Crystal & Case & Method & Remark & Result \\
\hline
pair of neutral N and I atoms in vacuum & lowest electronic state found, interaction energy divided by the bare nuclear Coulomb repulsion & scalar-relativistic r2SCAN & not checked against measurements & interatomic screening function at 0.5 Å separation 0.0730; interatomic screening function at 0.6 Å separation 0.0499; interatomic screening function at 0.7 Å separation 0.0349; interatomic screening function at 0.8 Å separation 0.0253; interatomic screening function at 0.9 Å separation 0.0185; interatomic screening function at 1 Å separation 0.0130 \\
pair of neutral Ge and Ba atoms in vacuum & lowest electronic state found, interaction energy divided by the bare nuclear Coulomb repulsion & scalar-relativistic r2SCAN & not checked against measurements & interatomic screening function at 0.7 Å separation 0.0229; interatomic screening function at 0.8 Å separation 0.0158; interatomic screening function at 0.9 Å separation 0.0110; interatomic screening function at 1 Å separation 0.00787; interatomic screening function at 1.1 Å separation 0.00576; interatomic screening function at 1.2 Å separation 0.00425 \\
an isolated pair of neutral Rh and Pt atoms & lowest electronic state found, the interaction energy over the bare nuclei's repulsion & scalar-relativistic r2SCAN & not checked against measurements & interatomic screening function at 0.9 Å separation 0.00747; interatomic screening function at 1 Å separation 0.00501 \\
pair of neutral Na and Tl atoms in vacuum & lowest electronic state found, interaction energy divided by the bare nuclear Coulomb repulsion & scalar-relativistic r2SCAN & not checked against measurements; lacks spin-orbit coupling, which matters here & interatomic screening function at 2.6 Å separation -6.02e-05; interatomic screening function at 2.8 Å separation -0.000106 \\
pair of neutral H and Na atoms in vacuum & lowest electronic state found, interaction energy divided by the bare nuclear Coulomb repulsion & scalar-relativistic r2SCAN & not checked against measurements & interatomic screening function at 0.25 Å separation 0.287; interatomic screening function at 0.3 Å separation 0.228; interatomic screening function at 0.35 Å separation 0.183; interatomic screening function at 0.4 Å separation 0.149; interatomic screening function at 0.45 Å separation 0.124; interatomic screening function at 0.5 Å separation 0.105 \\
an isolated pair of neutral Mg and Tc atoms & lowest electronic state found, the interaction energy over the bare nuclei's repulsion & scalar-relativistic r2SCAN & not checked against measurements; r2SCAN's free Tc atom has a configuration that isn't the lowest in CCSD(T) & interatomic screening function at 0.9 Å separation 0.0174; interatomic screening function at 1 Å separation 0.0127; interatomic screening function at 1.1 Å separation 0.00915; interatomic screening function at 1.2 Å separation 0.00648; interatomic screening function at 1.3 Å separation 0.00462; interatomic screening function at 1.4 Å separation 0.00332 \\
pair of neutral I and Hf atoms in vacuum & lowest electronic state found, interaction energy divided by the bare nuclear Coulomb repulsion & scalar-relativistic r2SCAN & not checked against measurements; lacks spin-orbit coupling, which matters here & interatomic screening function at 1.8 Å separation 0.000334; interatomic screening function at 2 Å separation 8e-05; interatomic screening function at 2.2 Å separation -6.2e-05; interatomic screening function at 2.4 Å separation -0.000137 \\
pair of neutral Na and Cs atoms in vacuum & lowest electronic state found, interaction energy divided by the bare nuclear Coulomb repulsion & scalar-relativistic r2SCAN & not checked against measurements & interatomic screening function at 0.6 Å separation 0.0471; interatomic screening function at 0.7 Å separation 0.0341; interatomic screening function at 0.8 Å separation 0.0242; interatomic screening function at 0.9 Å separation 0.0172; interatomic screening function at 1 Å separation 0.0126; interatomic screening function at 1.1 Å separation 0.00945 \\
pair of neutral S and W atoms in vacuum & lowest electronic state found, interaction energy divided by the bare nuclear Coulomb repulsion & scalar-relativistic r2SCAN & not checked against measurements; lacks spin-orbit coupling, which matters here & interatomic screening function at 0.9 Å separation 0.0105; interatomic screening function at 1 Å separation 0.00728; interatomic screening function at 1.1 Å separation 0.00509; interatomic screening function at 1.2 Å separation 0.00352; interatomic screening function at 1.3 Å separation 0.00230; interatomic screening function at 1.4 Å separation 0.00139 \\
an isolated pair of neutral C and Nb atoms & lowest electronic state found, the interaction energy over the bare nuclei's repulsion & scalar-relativistic r2SCAN & not checked against measurements & interatomic screening function at 1.5 Å separation -0.00170 \\
pair of neutral Ni and Cs atoms in vacuum & lowest electronic state found, interaction energy divided by the bare nuclear Coulomb repulsion & scalar-relativistic r2SCAN & not checked against measurements & interatomic screening function at 0.7 Å separation 0.0224; interatomic screening function at 0.8 Å separation 0.0153; interatomic screening function at 0.9 Å separation 0.0103; interatomic screening function at 1 Å separation 0.00692; interatomic screening function at 1.1 Å separation 0.00467; interatomic screening function at 1.2 Å separation 0.00316 \\
pair of neutral H and Au atoms in vacuum & lowest electronic state found, interaction energy divided by the bare nuclear Coulomb repulsion & scalar-relativistic r2SCAN & not checked against measurements & interatomic screening function at 0.3 Å separation 0.138; interatomic screening function at 0.35 Å separation 0.111; interatomic screening function at 0.4 Å separation 0.0896; interatomic screening function at 0.45 Å separation 0.0723; interatomic screening function at 0.5 Å separation 0.0582; interatomic screening function at 0.6 Å separation 0.0376 \\
an isolated pair of neutral Ru and Cs atoms & lowest electronic state found, the interaction energy over the bare nuclei's repulsion & scalar-relativistic r2SCAN & not checked against measurements & interatomic screening function at 0.35 Å separation 0.0903; interatomic screening function at 0.4 Å separation 0.0714; interatomic screening function at 0.45 Å separation 0.0580; interatomic screening function at 0.5 Å separation 0.0479; interatomic screening function at 0.6 Å separation 0.0327; interatomic screening function at 0.7 Å separation 0.0220 \\
pair of neutral S and Sr atoms in vacuum & lowest electronic state found, interaction energy divided by the bare nuclear Coulomb repulsion & scalar-relativistic r2SCAN & not checked against measurements & interatomic screening function at 0.2 Å separation 0.255; interatomic screening function at 0.25 Å separation 0.195; interatomic screening function at 0.3 Å separation 0.153; interatomic screening function at 0.35 Å separation 0.123; interatomic screening function at 0.4 Å separation 0.102; interatomic screening function at 0.45 Å separation 0.0839 \\
pair of neutral Os and Pt atoms in vacuum & lowest electronic state found, interaction energy divided by the bare nuclear Coulomb repulsion & scalar-relativistic r2SCAN & not checked against measurements & interatomic screening function at 1 Å separation 0.00363 \\
pair of neutral K and Cd atoms in vacuum & lowest electronic state found, interaction energy divided by the bare nuclear Coulomb repulsion & scalar-relativistic r2SCAN & not checked against measurements & interatomic screening function at 2 Å separation 0.000709; interatomic screening function at 2.2 Å separation 0.000457; interatomic screening function at 2.4 Å separation 0.000290; interatomic screening function at 2.6 Å separation 0.000169; interatomic screening function at 2.8 Å separation 8.58e-05; interatomic screening function at 3 Å separation 3.06e-05 \\
pair of neutral Ne and Sb atoms in vacuum & lowest electronic state found, interaction energy divided by the bare nuclear Coulomb repulsion & scalar-relativistic r2SCAN & not checked against measurements & interatomic screening function at 3 Å separation 4.21e-05; interatomic screening function at 3.25 Å separation 1.72e-05 \\
pair of neutral Ar and Pb atoms in vacuum & lowest electronic state found, interaction energy divided by the bare nuclear Coulomb repulsion & scalar-relativistic r2SCAN & not checked against measurements & interatomic screening function at 0.3 Å separation 0.121; interatomic screening function at 0.35 Å separation 0.0951; interatomic screening function at 0.4 Å separation 0.0755; interatomic screening function at 0.45 Å separation 0.0605; interatomic screening function at 0.5 Å separation 0.0492; interatomic screening function at 0.6 Å separation 0.0338 \\
pair of neutral Ba and Tl atoms in vacuum & lowest electronic state found, interaction energy divided by the bare nuclear Coulomb repulsion & scalar-relativistic r2SCAN & not checked against measurements; lacks spin-orbit coupling, which matters here & interatomic screening function at 2 Å separation 0.000267; interatomic screening function at 2.2 Å separation 0.000135; interatomic screening function at 2.4 Å separation 4.99e-05; interatomic screening function at 2.6 Å separation -2.96e-06; interatomic screening function at 2.8 Å separation -3.38e-05 \\
pair of neutral Tc and Pt atoms in vacuum & lowest electronic state found, interaction energy divided by the bare nuclear Coulomb repulsion & scalar-relativistic r2SCAN & not checked against measurements; r2SCAN's free Tc atom has a configuration that isn't the lowest in CCSD(T); lacks spin-orbit coupling, which matters here & interatomic screening function at 1.8 Å separation 2.31e-05; interatomic screening function at 2 Å separation -0.000130; interatomic screening function at 2.2 Å separation -0.000191 \\
an isolated pair of neutral K and Kr atoms & lowest electronic state found, the interaction energy over the bare nuclei's repulsion & scalar-relativistic r2SCAN & not checked against measurements & interatomic screening function at 0.6 Å separation 0.0446; interatomic screening function at 0.7 Å separation 0.0326; interatomic screening function at 0.8 Å separation 0.0247; interatomic screening function at 0.9 Å separation 0.0188; interatomic screening function at 1 Å separation 0.0141; interatomic screening function at 1.1 Å separation 0.0107 \\
pair of neutral Xe and Ba atoms in vacuum & lowest electronic state found, interaction energy divided by the bare nuclear Coulomb repulsion & scalar-relativistic r2SCAN & not checked against measurements & interatomic screening function at 0.35 Å separation 0.0855; interatomic screening function at 0.4 Å separation 0.0677; interatomic screening function at 0.45 Å separation 0.0545; interatomic screening function at 0.5 Å separation 0.0440; interatomic screening function at 0.6 Å separation 0.0290; interatomic screening function at 0.7 Å separation 0.0206 \\
pair of neutral W and Au atoms in vacuum & lowest electronic state found, interaction energy divided by the bare nuclear Coulomb repulsion & scalar-relativistic r2SCAN & not checked against measurements & interatomic screening function at 0.45 Å separation 0.0411; interatomic screening function at 0.5 Å separation 0.0320; interatomic screening function at 0.6 Å separation 0.0195; interatomic screening function at 0.7 Å separation 0.0125; interatomic screening function at 0.8 Å separation 0.00824; interatomic screening function at 0.9 Å separation 0.00548 \\
pair of neutral N and Ta atoms in vacuum & lowest electronic state found, interaction energy divided by the bare nuclear Coulomb repulsion & scalar-relativistic r2SCAN & not checked against measurements & interatomic screening function at 0.2 Å separation 0.220; interatomic screening function at 0.25 Å separation 0.167; interatomic screening function at 0.3 Å separation 0.131; interatomic screening function at 0.35 Å separation 0.102; interatomic screening function at 0.4 Å separation 0.0805; interatomic screening function at 0.45 Å separation 0.0641 \\
pair of neutral Sn and Pb atoms in vacuum & lowest electronic state found, interaction energy divided by the bare nuclear Coulomb repulsion & scalar-relativistic r2SCAN & not checked against measurements; lacks spin-orbit coupling, which matters here & interatomic screening function at 2 Å separation 0.000105; interatomic screening function at 2.2 Å separation -3.89e-06; interatomic screening function at 2.4 Å separation -6.55e-05 \\
pair of neutral Rh and Sb atoms in vacuum & lowest electronic state found, interaction energy divided by the bare nuclear Coulomb repulsion & scalar-relativistic r2SCAN & not checked against measurements & interatomic screening function at 0.8 Å separation 0.0154; interatomic screening function at 0.9 Å separation 0.0109; interatomic screening function at 1 Å separation 0.00779; interatomic screening function at 1.1 Å separation 0.00558; interatomic screening function at 1.2 Å separation 0.00393; interatomic screening function at 1.3 Å separation 0.00272 \\
an isolated pair of neutral Ne and Pt atoms & lowest electronic state found, the interaction energy over the bare nuclei's repulsion & scalar-relativistic r2SCAN & not checked against measurements & interatomic screening function at 0.25 Å separation 0.166; interatomic screening function at 0.3 Å separation 0.128; interatomic screening function at 0.35 Å separation 0.0997; interatomic screening function at 0.4 Å separation 0.0794; interatomic screening function at 0.45 Å separation 0.0640; interatomic screening function at 0.5 Å separation 0.0517 \\
pair of neutral Br and Pd atoms in vacuum & lowest electronic state found, interaction energy divided by the bare nuclear Coulomb repulsion & scalar-relativistic r2SCAN & not checked against measurements & interatomic screening function at 0.7 Å separation 0.0233; interatomic screening function at 0.8 Å separation 0.0164; interatomic screening function at 0.9 Å separation 0.0114; interatomic screening function at 1 Å separation 0.00775; interatomic screening function at 1.1 Å separation 0.00525; interatomic screening function at 1.2 Å separation 0.00355 \\
pair of neutral P and Br atoms in vacuum & lowest electronic state found, interaction energy divided by the bare nuclear Coulomb repulsion & scalar-relativistic r2SCAN & not checked against measurements & interatomic screening function at 1.8 Å separation -0.000261; interatomic screening function at 2 Å separation -0.000738 \\
pair of neutral Ar and Xe atoms in vacuum & lowest electronic state found, interaction energy divided by the bare nuclear Coulomb repulsion & scalar-relativistic r2SCAN & this method missed its lab check on noble gases' repulsion below 80 eV & interatomic screening function at 0.25 Å separation 0.179; interatomic screening function at 0.3 Å separation 0.141; interatomic screening function at 0.35 Å separation 0.111; interatomic screening function at 0.4 Å separation 0.0895; interatomic screening function at 0.45 Å separation 0.0735; interatomic screening function at 0.5 Å separation 0.0614 \\
pair of neutral Be and Te atoms in vacuum & lowest electronic state found, interaction energy divided by the bare nuclear Coulomb repulsion & scalar-relativistic r2SCAN & not checked against measurements & interatomic screening function at 0.9 Å separation 0.0203; interatomic screening function at 1 Å separation 0.0149; interatomic screening function at 1.1 Å separation 0.0110; interatomic screening function at 1.2 Å separation 0.00793; interatomic screening function at 1.3 Å separation 0.00545; interatomic screening function at 1.4 Å separation 0.00344 \\
pair of neutral Ge and Zr atoms in vacuum & lowest electronic state found, interaction energy divided by the bare nuclear Coulomb repulsion & scalar-relativistic r2SCAN & not checked against measurements & interatomic screening function at 0.7 Å separation 0.0232; interatomic screening function at 0.8 Å separation 0.0158; interatomic screening function at 0.9 Å separation 0.0112 \\